First-principles data

Calculations on the gas-phase ligand exchange AlCl3 + SiH3N(CH3)2 → Al(N(CH3)2)Cl2 + SiH3Cl with collision-limit rate theory on PW6B95-D3(BJ)//ωB97X-D3(BJ) (remark: not checked against measurements; no saddle was found, and the real rate may be far lower; the pair may be trapped as a complex) yield an upper-bound log₁₀[k$_{∞}$(100 °C)/(cm³ molec⁻¹ s⁻¹)] of -11.4, an upper-bound log₁₀[k$_{∞}$(200 °C)/(cm³ molec⁻¹ s⁻¹)] of -11.1, an upper-bound log₁₀[k$_{∞}$(300 °C)/(cm³ molec⁻¹ s⁻¹)] of -10.9 and an upper-bound log₁₀[k$_{∞}$(400 °C)/(cm³ molec⁻¹ s⁻¹)] of -10.8. Calculations on the gas-phase reaction Mo(N(CH3)2)4 + HOSiH2OSiH2OH → Mo(OSiH2OSiH2OH)(N(CH3)2)3 + HN(CH3)2 (second reactant: a molecular model of a pair of neighbouring silanols; surface modeled: silica) with collision theory for hard spheres 5 Å across (remark: not checked against measurements; no saddle was found, and the real rate may be far lower; a proton relay through the neighboring OH wasn't searched, and can be far lower; a second search found a slower path, over a saddle) yield an upper-bound log₁₀[k$_{∞}$(100 °C)/(cm³ molec⁻¹ s⁻¹)] of -9.6, an upper-bound log₁₀[k$_{∞}$(200 °C)/(cm³ molec⁻¹ s⁻¹)] of -9.6, an upper-bound log₁₀[k$_{∞}$(300 °C)/(cm³ molec⁻¹ s⁻¹)] of -9.5 and an upper-bound log₁₀[k$_{∞}$(400 °C)/(cm³ molec⁻¹ s⁻¹)] of -9.5. With collision-limit rate theory on r2SCAN-D4//ωB97X-D3(BJ), we obtain for the metathesis reaction ZrF$_{4}$ + Zn(C$_{2}$H$_{5}$)$_{2}$ → Zr(C$_{2}$H$_{5}$)F$_{3}$ + Zn(C$_{2}$H$_{5}$)F in the gas phase (remark: not checked against measurements; no saddle was found, and the real rate may be far lower) an upper-bound log₁₀[k$_{∞}$(100 °C)/(cm³ molec⁻¹ s⁻¹)] of -22.7, an upper-bound log₁₀[k$_{∞}$(200 °C)/(cm³ molec⁻¹ s⁻¹)] of -19.7, an upper-bound log₁₀[k$_{∞}$(300 °C)/(cm³ molec⁻¹ s⁻¹)] of -17.7 and an upper-bound log₁₀[k$_{∞}$(400 °C)/(cm³ molec⁻¹ s⁻¹)] of -16.3. Calculations on the gas-phase conversion of CuCl to Cu(NH$_{2}$NH) via protonolysis by N$_{2}$H$_{4}$ with release of HCl with collision-limit rate theory on ωB97M-V//ωB97X-D3(BJ) (remark: this method missed its lab check on rates; no saddle was found, and the real rate may be far lower; the pair may be trapped as a complex) yield an upper-bound log₁₀[k$_{∞}$(100 °C)/(cm³ molec⁻¹ s⁻¹)] of -29.9, an upper-bound log₁₀[k$_{∞}$(200 °C)/(cm³ molec⁻¹ s⁻¹)] of -25.4, an upper-bound log₁₀[k$_{∞}$(300 °C)/(cm³ molec⁻¹ s⁻¹)] of -22.5 and an upper-bound log₁₀[k$_{∞}$(400 °C)/(cm³ molec⁻¹ s⁻¹)] of -20.4. With collision-limit rate theory on r2SCAN-D4//ωB97X-D3(BJ), we obtain for the gas-phase ligand exchange HfF4 + BH3 → HfHF3 + BH2F (remark: not checked against measurements; no saddle was found, and the real rate may be far lower) an upper-bound log₁₀[k$_{∞}$(100 °C)/(cm³ molec⁻¹ s⁻¹)] of -17.8, an upper-bound log₁₀[k$_{∞}$(200 °C)/(cm³ molec⁻¹ s⁻¹)] of -15.7, an upper-bound log₁₀[k$_{∞}$(300 °C)/(cm³ molec⁻¹ s⁻¹)] of -14.4 and an upper-bound log₁₀[k$_{∞}$(400 °C)/(cm³ molec⁻¹ s⁻¹)] of -13.4. With collision theory for hard spheres 5 Å across, we obtain for the gas-phase formation of RhH(acac)I(CO) from Rh(acac)(CO) and HI via oxidative addition (acac: acetylacetonate) (remark: not checked against measurements; no saddle was found, and the real rate may be far lower; may be far slower at low pressure) an upper-bound log₁₀[k$_{∞}$(100 °C)/(cm³ molec⁻¹ s⁻¹)] of -9.6, an upper-bound log₁₀[k$_{∞}$(200 °C)/(cm³ molec⁻¹ s⁻¹)] of -9.6, an upper-bound log₁₀[k$_{∞}$(300 °C)/(cm³ molec⁻¹ s⁻¹)] of -9.5 and an upper-bound log₁₀[k$_{∞}$(400 °C)/(cm³ molec⁻¹ s⁻¹)] of -9.5. With collision-limit rate theory on CCSD(T)//ωB97X-D3(BJ), we obtain for the metathesis reaction NbF$_{5}$ + Zn(C$_{2}$H$_{5}$)$_{2}$ → Nb(C$_{2}$H$_{5}$)F$_{4}$ + Zn(C$_{2}$H$_{5}$)F in the gas phase (remark: not checked against measurements; no saddle was found, and the real rate may be far lower) an upper-bound log₁₀[k$_{∞}$(100 °C)/(cm³ molec⁻¹ s⁻¹)] of -14.1, an upper-bound log₁₀[k$_{∞}$(200 °C)/(cm³ molec⁻¹ s⁻¹)] of -12.9, an upper-bound log₁₀[k$_{∞}$(300 °C)/(cm³ molec⁻¹ s⁻¹)] of -12.2 and an upper-bound log₁₀[k$_{∞}$(400 °C)/(cm³ molec⁻¹ s⁻¹)] of -11.7. With collision-limit rate theory on PW6B95-D3(BJ)//ωB97X-D3(BJ), we obtain for the silylation channel of the gas-phase ScBr$_{3}$ + SiH$_{4}$ reaction leading to Sc(SiH$_{3}$)Br$_{2}$ + HBr (remark: not checked against measurements; no saddle was found, and the real rate may be far lower) an upper-bound log₁₀[k$_{∞}$(100 °C)/(cm³ molec⁻¹ s⁻¹)] of -39.1, an upper-bound log₁₀[k$_{∞}$(200 °C)/(cm³ molec⁻¹ s⁻¹)] of -32.5, an upper-bound log₁₀[k$_{∞}$(300 °C)/(cm³ molec⁻¹ s⁻¹)] of -28.2 and an upper-bound log₁₀[k$_{∞}$(400 °C)/(cm³ molec⁻¹ s⁻¹)] of -25.1. Calculations on the gas-phase exchange reaction of (TMEDA)NiCl$_{2}$ with BH$_{3}$ yielding (TMEDA)NiHCl and BH$_{2}$Cl (tmeda: tetramethylethylenediamine) with collision-limit rate theory on r2SCAN-D4//ωB97X-D3(BJ) (remark: not checked against measurements; no saddle was found, and the real rate may be far lower; a ground state's spin is unsure) yield an upper-bound log₁₀[k$_{∞}$(100 °C)/(cm³ molec⁻¹ s⁻¹)] of -17.2, an upper-bound log₁₀[k$_{∞}$(200 °C)/(cm³ molec⁻¹ s⁻¹)] of -15.2, an upper-bound log₁₀[k$_{∞}$(300 °C)/(cm³ molec⁻¹ s⁻¹)] of -14.0 and an upper-bound log₁₀[k$_{∞}$(400 °C)/(cm³ molec⁻¹ s⁻¹)] of -13.1. Calculations on the gas-phase conversion of CuI to Cu(NH$_{2}$NH) via protonolysis by N$_{2}$H$_{4}$ with release of HI with collision-limit rate theory on ωB97M-V//ωB97X-D3(BJ) (remark: this method missed its lab check on rates; no saddle was found, and the real rate may be far lower; the pair may be trapped as a complex) yield an upper-bound log₁₀[k$_{∞}$(100 °C)/(cm³ molec⁻¹ s⁻¹)] of -35.7, an upper-bound log₁₀[k$_{∞}$(200 °C)/(cm³ molec⁻¹ s⁻¹)] of -30.1, an upper-bound log₁₀[k$_{∞}$(300 °C)/(cm³ molec⁻¹ s⁻¹)] of -26.3 and an upper-bound log₁₀[k$_{∞}$(400 °C)/(cm³ molec⁻¹ s⁻¹)] of -23.7. Calculations on the gas-phase protolysis InCl3 + CH3OH → In(CH3O)Cl2 + HCl with collision-limit rate theory on ωB97M-V//ωB97X-D3(BJ) (remark: this method missed its lab check on rates; no saddle was found, and the real rate may be far lower) yield an upper-bound log₁₀[k$_{∞}$(100 °C)/(cm³ molec⁻¹ s⁻¹)] of -20.5, an upper-bound log₁₀[k$_{∞}$(200 °C)/(cm³ molec⁻¹ s⁻¹)] of -18.1, an upper-bound log₁₀[k$_{∞}$(300 °C)/(cm³ molec⁻¹ s⁻¹)] of -16.6 and an upper-bound log₁₀[k$_{∞}$(400 °C)/(cm³ molec⁻¹ s⁻¹)] of -15.5. Calculations on the gas-phase protolysis CuCl + (CH3)3CNH2 → Cu((CH3)3CNH) + HCl with collision-limit rate theory on PW6B95-D3(BJ)//ωB97X-D3(BJ) (remark: the same calculation in ωB97M-V missed its lab check on rates; no saddle was found, and the real rate may be far lower; the pair may be trapped as a complex) yield an upper-bound log₁₀[k$_{∞}$(100 °C)/(cm³ molec⁻¹ s⁻¹)] of -28.6, an upper-bound log₁₀[k$_{∞}$(200 °C)/(cm³ molec⁻¹ s⁻¹)] of -24.6, an upper-bound log₁₀[k$_{∞}$(300 °C)/(cm³ molec⁻¹ s⁻¹)] of -21.9 and an upper-bound log₁₀[k$_{∞}$(400 °C)/(cm³ molec⁻¹ s⁻¹)] of -20.1. With collision-limit rate theory on r2SCAN-D4//ωB97X-D3(BJ), we obtain for the gas-phase ligand exchange Nb(CH3)3Cl2 + BH3 → NbH(CH3)3Cl + BH2Cl (remark: not checked against measurements; no saddle was found, and the real rate may be far lower; the pair may be trapped as a complex) an upper-bound log₁₀[k$_{∞}$(100 °C)/(cm³ molec⁻¹ s⁻¹)] of -18.1, an upper-bound log₁₀[k$_{∞}$(200 °C)/(cm³ molec⁻¹ s⁻¹)] of -15.8, an upper-bound log₁₀[k$_{∞}$(300 °C)/(cm³ molec⁻¹ s⁻¹)] of -14.3 and an upper-bound log₁₀[k$_{∞}$(400 °C)/(cm³ molec⁻¹ s⁻¹)] of -13.3. Calculations on the metathesis reaction Hf(CH$_{3}$O)$_{4}$ + Al(CH$_{3}$)$_{3}$ → Hf(CH$_{3}$O)$_{3}$(CH$_{3}$) + Al(CH$_{3}$O)(CH$_{3}$)$_{2}$ in the gas phase with collision-limit rate theory on PBE0-D3(BJ)//ωB97X-D3(BJ) (remark: not checked against measurements; no saddle was found, and the real rate may be far lower; one step's saddle wasn't found in DFT; the pair may be trapped as a complex) yield an upper-bound log₁₀[k$_{∞}$(100 °C)/(cm³ molec⁻¹ s⁻¹)] of -12.2, an upper-bound log₁₀[k$_{∞}$(200 °C)/(cm³ molec⁻¹ s⁻¹)] of -11.3, an upper-bound log₁₀[k$_{∞}$(300 °C)/(cm³ molec⁻¹ s⁻¹)] of -10.7 and an upper-bound log₁₀[k$_{∞}$(400 °C)/(cm³ molec⁻¹ s⁻¹)] of -10.3. With collision theory for hard spheres 5 Å across, we obtain for the gas-phase reaction Ru(C2H5)Cp(CO)2 + Si(O)(OSiH3)3 → Ru(C2H4)Cp(CO)2 + Si(OH)(OSiH3)3 (second reactant: a molecular model of a non-bridging oxygen, which is an Si-O radical; surface modeled: silica) (remark: not checked against measurements; no saddle was found, and the real rate may be far lower) an upper-bound log₁₀[k$_{∞}$(100 °C)/(cm³ molec⁻¹ s⁻¹)] of -9.7, an upper-bound log₁₀[k$_{∞}$(200 °C)/(cm³ molec⁻¹ s⁻¹)] of -9.6, an upper-bound log₁₀[k$_{∞}$(300 °C)/(cm³ molec⁻¹ s⁻¹)] of -9.6 and an upper-bound log₁₀[k$_{∞}$(400 °C)/(cm³ molec⁻¹ s⁻¹)] of -9.5. Calculations on the gas-phase oxidative addition CoCp(CO) + SiH2Cl2 → CoH(SiHCl2)Cp(CO) with collision-limit rate theory on PW6B95-D3(BJ)//ωB97X-D3(BJ) (remark: the same calculation in ωB97M-V missed its lab check on rates; no saddle was found, and the real rate may be far lower; needs a change of spin, so may be far slower; may be far slower at low pressure) yield a common logarithm of an upper bound on the second-order rate constant in cm³/molecule/s (100 °C, singlet reaction path, infinite-pressure limit) of -9.5, a common logarithm of an upper bound on the second-order rate constant in cm³/molecule/s (200 °C, singlet reaction path, infinite-pressure limit) of -9.5, a common logarithm of an upper bound on the second-order rate constant in cm³/molecule/s (300 °C, singlet reaction path, infinite-pressure limit) of -9.6 and a common logarithm of an upper bound on the second-order rate constant in cm³/molecule/s (400 °C, singlet reaction path, infinite-pressure limit) of -10.0. With collision-limit rate theory on ωB97M-V//ωB97X-D3(BJ), we obtain for the gas-phase ligand exchange Al(CH3)2Cl + SiH3N(CH3)2 → Al(N(CH3)2)(CH3)2 + SiH3Cl (remark: not checked against measurements; no saddle was found, and the real rate may be far lower) an upper-bound log₁₀[k$_{∞}$(100 °C)/(cm³ molec⁻¹ s⁻¹)] of -15.6, an upper-bound log₁₀[k$_{∞}$(200 °C)/(cm³ molec⁻¹ s⁻¹)] of -14.5, an upper-bound log₁₀[k$_{∞}$(300 °C)/(cm³ molec⁻¹ s⁻¹)] of -13.8 and an upper-bound log₁₀[k$_{∞}$(400 °C)/(cm³ molec⁻¹ s⁻¹)] of -13.3. With collision-limit rate theory on PW6B95-D3(BJ)//ωB97X-D3(BJ), we obtain for the gas-phase conversion of SnCl$_{2}$ to Sn(CH$_{3}$O)Cl via protonolysis by CH$_{3}$OH with release of HCl (remark: the same calculation in ωB97M-V missed its lab check on rates; no saddle was found, and the real rate may be far lower) an upper-bound log₁₀[k$_{∞}$(100 °C)/(cm³ molec⁻¹ s⁻¹)] of -17.6, an upper-bound log₁₀[k$_{∞}$(200 °C)/(cm³ molec⁻¹ s⁻¹)] of -16.0, an upper-bound log₁₀[k$_{∞}$(300 °C)/(cm³ molec⁻¹ s⁻¹)] of -14.9 and an upper-bound log₁₀[k$_{∞}$(400 °C)/(cm³ molec⁻¹ s⁻¹)] of -14.2. With collision theory for hard spheres 5 Å across, we obtain for the vapor-phase conversion of RuOF$_{4}$ and SiCl$_{3}$ into RuOF$_{3}$ and SiCl$_{3}$F by an abstraction mechanism (remark: not checked against measurements; no saddle was found, and the real rate may be far lower) an upper-bound log₁₀[k$_{∞}$(100 °C)/(cm³ molec⁻¹ s⁻¹)] of -9.6, an upper-bound log₁₀[k$_{∞}$(200 °C)/(cm³ molec⁻¹ s⁻¹)] of -9.6, an upper-bound log₁₀[k$_{∞}$(300 °C)/(cm³ molec⁻¹ s⁻¹)] of -9.5 and an upper-bound log₁₀[k$_{∞}$(400 °C)/(cm³ molec⁻¹ s⁻¹)] of -9.5. Calculations on the gas-phase ligand exchange Mo(N(CH3)2)4 + Al(CH3)2Cl → Mo(N(CH3)2)3Cl + Al(N(CH3)2)(CH3)2 with collision-limit rate theory on PBE0-D3(BJ)//ωB97X-D3(BJ) (remark: not checked against measurements; no saddle was found, and the real rate may be far lower) yield an upper-bound log₁₀[k$_{∞}$(100 °C)/(cm³ molec⁻¹ s⁻¹)] of -10.6, an upper-bound log₁₀[k$_{∞}$(200 °C)/(cm³ molec⁻¹ s⁻¹)] of -10.3, an upper-bound log₁₀[k$_{∞}$(300 °C)/(cm³ molec⁻¹ s⁻¹)] of -10.0 and an upper-bound log₁₀[k$_{∞}$(400 °C)/(cm³ molec⁻¹ s⁻¹)] of -9.9. With collision-limit rate theory on CCSD(T)//ωB97X-D3(BJ), we obtain for the gas-phase ligand exchange TaF5 + Al(CH3)2Cl → TaClF4 + Al(CH3)2F (remark: not checked against measurements; no saddle was found, and the real rate may be far lower; the pair may be trapped as a complex) an upper-bound log₁₀[k$_{∞}$(100 °C)/(cm³ molec⁻¹ s⁻¹)] of -10.1, an upper-bound log₁₀[k$_{∞}$(200 °C)/(cm³ molec⁻¹ s⁻¹)] of -9.9, an upper-bound log₁₀[k$_{∞}$(300 °C)/(cm³ molec⁻¹ s⁻¹)] of -9.8 and an upper-bound log₁₀[k$_{∞}$(400 °C)/(cm³ molec⁻¹ s⁻¹)] of -9.7. With collision-limit rate theory on r2SCAN-D4//ωB97X-D3(BJ), we obtain for the gas-phase ligand exchange CoCp2 + AlH3 → CoHCp + AlH2Cp (remark: not checked against measurements; no saddle was found, and the real rate may be far lower; needs a change of spin, so may be far slower) a log10 of an upper bound on the rate constant in cm³ molecule⁻¹ s⁻¹ (100 °C, quartet path, high-pressure limit) of -22.4, a log10 of an upper bound on the rate constant in cm³ molecule⁻¹ s⁻¹ (200 °C, quartet path, high-pressure limit) of -18.9, a log10 of an upper bound on the rate constant in cm³ molecule⁻¹ s⁻¹ (300 °C, quartet path, high-pressure limit) of -16.6 and a log10 of an upper bound on the rate constant in cm³ molecule⁻¹ s⁻¹ (400 °C, quartet path, high-pressure limit) of -15.0. Calculations on the oxidative addition Co(CO)$_{3}$(g) + SiH$_{4}$(g) → CoH(SiH$_{3}$)(CO)$_{3}$(g) with collision-limit rate theory on CCSD(T)//ωB97X-D3(BJ) (remark: the same calculation in ωB97M-V missed its lab check on rates; no saddle was found, and the real rate may be far lower; one step's saddle wasn't found in DFT; may be far slower at low pressure; the bond is only partly broken in the product) yield an upper-bound log₁₀[k$_{∞}$(100 °C)/(cm³ molec⁻¹ s⁻¹)] of -9.4, an upper-bound log₁₀[k$_{∞}$(200 °C)/(cm³ molec⁻¹ s⁻¹)] of -9.3, an upper-bound log₁₀[k$_{∞}$(300 °C)/(cm³ molec⁻¹ s⁻¹)] of -9.3 and an upper-bound log₁₀[k$_{∞}$(400 °C)/(cm³ molec⁻¹ s⁻¹)] of -9.2. Calculations on the gas-phase ligand exchange Ta(CH3)3Cl2 + BH3 → TaH(CH3)3Cl + BH2Cl with collision-limit rate theory on ωB97M-V//ωB97X-D3(BJ) (remark: not checked against measurements; no saddle was found, and the real rate may be far lower) yield an upper-bound log₁₀[k$_{∞}$(100 °C)/(cm³ molec⁻¹ s⁻¹)] of -19.5, an upper-bound log₁₀[k$_{∞}$(200 °C)/(cm³ molec⁻¹ s⁻¹)] of -16.9, an upper-bound log₁₀[k$_{∞}$(300 °C)/(cm³ molec⁻¹ s⁻¹)] of -15.3 and an upper-bound log₁₀[k$_{∞}$(400 °C)/(cm³ molec⁻¹ s⁻¹)] of -14.1.